tetragonal Al2SbAs (#115), Al-site B, alloy with an ordered atomic arrangement by DD-RSH-CAM -> only thermodynamically stable charge state 0.00 e
cubic InAl3P4 (#215), P-site N, alloy with an ordered atomic arrangement by DD-RSH-CAM -> only thermodynamically stable charge state 0.00 e
monoclinic BiSbTe3 (#10), Sb-site Er, alloy with an ordered atomic arrangement by r2SCAN+rVV10 with HSE06 band edges (remark: this method missed its lab check) -> only thermodynamically stable charge state 0.00 e
cubic Zn4SeS3 (#215), Se-site O, alloy with an ordered atomic arrangement by DD-RSH-CAM -> only thermodynamically stable charge state 0.00 e
tetragonal lead titanate (#99), Pb-site Ca by r2SCAN with HSE06 band edges -> only thermodynamically stable charge state 0.00 e
zinc-blende GaP (F-43m), Sc on Ga's site by HSE06 -> only thermodynamically stable charge state 0.00 e